Calculations on Co8Ru in I4/mmm with r2SCAN+rVV10 yield a formation energy from the elements of 0.04 eV atom⁻¹.

With DFT (r2SCAN), we obtain for SnGaH5 in Immm a formation energy from the elements of 0.35 eV atom⁻¹.

With MS2, we obtain for Cd3MgS3Se in P4/mmm (remark: doubtful: it includes the strain energy of another functional's geometry) a formation energy from the elements of -0.77 eV atom⁻¹.

With hybrid DFT (HSE06), we obtain for CeZnGe in P63/mmc (remark: doubtful) a formation energy from the elements of -1.01 eV atom⁻¹.

With PET-MAD-S 1.6 (machine-learned potential), we obtain for MgPd5Al2 in I4/mmm a formation energy from the elements of -0.80 eV atom⁻¹.

With DFT (r2SCAN), we obtain for Na2BeGeAs2 in P3m1 a formation energy from the elements of -0.44 eV atom⁻¹.

Calculations on ZnTaNi2 in P4/mmm with RPA@r2SCAN yield a formation energy from the elements of -0.23 eV atom⁻¹.

Calculations on Zn4Ag4Bi3Sb in I4mm with PET-OMAD-S (machine-learned potential) yield a formation energy from the elements of 0.05 eV atom⁻¹.

With hybrid DFT (HSE06), we obtain for ordered K0.2Na0.8I in Immm a formation energy from the elements of -1.51 eV atom⁻¹.

Calculations on Sr3Sc2Cu2O5Se2 in I4/mmm with SevenNet-l3i5 (machine-learned potential) yield a formation energy from the elements of -2.38 eV atom⁻¹.

Calculations on SrNiPdSi in P63mc with hybrid DFT (HSE06) (remark: doubtful: it includes the strain energy of another functional's geometry) yield a formation energy from the elements of -0.63 eV atom⁻¹.

With hybrid DFT (HSE06), we obtain for Cu3BiS4 in P-43m (remark: doubtful: it includes the strain energy of another functional's geometry) a formation energy from the elements of -0.21 eV atom⁻¹.

With hybrid DFT (HSE06), we obtain for MnAu3Mg in P21/m a formation energy from the elements of -0.43 eV atom⁻¹.

With hybrid DFT (HSE06), we obtain for BaSeCl in C2/m a formation energy from the elements of -2.09 eV atom⁻¹.

Calculations on Nb3Ru6Ti2Al in Immm with MACE-MPA-0 (machine-learned potential) yield a formation energy from the elements of -0.53 eV atom⁻¹.

Calculations on C3H3N7Se3 in P-1 with r2SCAN+D3(BJ) yield a formation energy from the elements of 0.33 eV atom⁻¹.

Calculations on Y3Co7Au2 in R-3m with r2SCAN+rVV10 (remark: doubtful: it includes the strain energy of another functional's geometry) yield a formation energy from the elements of -0.19 eV atom⁻¹.

With SCAN, we obtain for NbV5C4 in P4/m (remark: doubtful: it includes the strain energy of another functional's geometry) a formation energy from the elements of -0.30 eV atom⁻¹.

With DFT-LDA, we obtain for ZrTa2Fe3 in P4/mmm (FM ordering) (remark: doubtful: it includes the strain energy of another functional's geometry) a formation energy from the elements of -0.25 eV atom⁻¹.

With hybrid DFT (HSE06), we obtain for MgZnPbCrO6 in R3 (remark: doubtful: it includes the strain energy of another functional's geometry) a formation energy from the elements of -1.47 eV atom⁻¹.

Calculations on Mg2RuAl in P63/mmc with TM yield a formation energy from the elements of -0.12 eV atom⁻¹.

Calculations on MnNiCl6 in P-31m with r2SCAN+rVV10 yield a formation energy from the elements of -1.12 eV atom⁻¹.

With OFR2, we obtain for MoCo3Si5 in P3m1 (remark: doubtful: it includes the strain energy of another functional's geometry) a formation energy from the elements of -0.42 eV atom⁻¹.

With DFT (PBEsol), we obtain for NbAu6Ag in C2/m a formation energy from the elements of -0.07 eV atom⁻¹.